Q: What does CCSD(T)//ωB97X-D3(BJ) give for the gas-phase ion-pair formation e⁻ + SiH3(SMe) → SiH3⁺ + SMe⁻ + e⁻ (remark: not checked against measurements)?
A: The reaction threshold energy from thermochemistry at 0 K is 9.85 eV.

Task: estimate the PBE0-D3(BJ)/SMD//B3LYP-D4 result for the aqueous-phase H₂O₂ oxidation of the Si-Si bond in SiH(OH)-Si on a silicon (100) surface modeled by an edge of a ten-atom silicon cage with H termination (3 further explicit waters, etchant at 1 mol/L, multistep oxidation) (remark: this method missed its lab check; in ωB97M-V/SMD it lies below a neighboring minimum, so is no barrier from that side).
Answer: free energy of TS1 (Si–O formation with H transfer) relative to the isolated reactants at 25 °C 68.6 kJ mol⁻¹

Task: estimate the detailed balance with unit sticking on r2SCAN+rVV10//rev-vdW-DF2 result for cyclo[C(CH₂CH₃)(SiI₃)CHCHCHCH]* on Ni/Si-terminated NiSi(111) (remark: the same calculation in rev-vdW-DF2 missed its lab check on binding energies).
Answer: desorption rate constant at 200 °C, log10(k/s⁻¹) -1.5, desorption rate constant at 300 °C, log10(k/s⁻¹) 2.4 and desorption rate constant at 400 °C, log10(k/s⁻¹) 5.2

Task: estimate the HSE06 on r2SCAN+rVV10 geometries result for polar orthorhombic (Pca21) HfO₂ with Sr on 3.12% of the cation sites and compensating vacancies on 1.56% of the O sites ((001) film at +3% biaxial strain, one quasi-random Hf31SrO63 cell) (remark: not checked against measurements).
Answer: calculated band gap (counting any defect levels) 5.10 eV